free-standing (110) slab of polar orthorhombic (Pca21) ZrO2 with 8 cation layers, polar along c, each face carrying 1 NH in place of 1 O per 37 Å² by r²SCAN+rVV10 (remark: not checked against measurements) => mean bond length in cation layer 1 (counted from the surface, mean of both faces) 2.090 Å, mean bond length in cation layer 2 (counted from the surface, mean of both faces) 2.143 Å, mean bond length in cation layer 3 (counted from the surface, mean of both faces) 2.146 Å, mean bond length in cation layer 4 (counted from the surface, mean of both faces) 2.147 Å
unsupported (110) thin film of polar orthorhombic HfO2 (space group Pmn21) with a thickness of 8 metal-atom layers, indices based on a 3.4 × 5.1 × 3.8 Å unit cell, bare surfaces by r²SCAN+rVV10 (remark: not checked against measurements) => mean bond length in cation layer 1 (counted from the surface, mean of both faces) 2.114 Å, mean bond length in cation layer 2 (counted from the surface, mean of both faces) 2.126 Å, mean bond length in cation layer 3 (counted from the surface, mean of both faces) 2.128 Å, mean bond length in cation layer 4 (counted from the surface, mean of both faces) 2.127 Å
free-standing (011) slab of polar orthorhombic (Pca21) Hf0.5Zr0.5O2 with 8 cation layers, polar axis along c, alternating Hf/Zr layers, 3 OH⁻ added to the positive face and 3 H⁺ to the negative face per 1×2 cell (75 Å²) by r²SCAN+rVV10 (remark: not checked against measurements; it may have no barrier to the lower form; only metastable) => mean bond length in cation layer 1 (counted from the polarization's positive face) 2.085 Å, mean bond length in cation layer 2 (counted from the polarization's positive face) 2.147 Å, mean bond length in cation layer 3 (counted from the polarization's positive face) 2.146 Å, mean bond length in cation layer 4 (counted from the polarization's positive face) 2.149 Å, mean bond length in cation layer 5 (counted from the polarization's positive face) 2.146 Å, mean bond length in cation layer 6 (counted from the polarization's positive face) 2.140 Å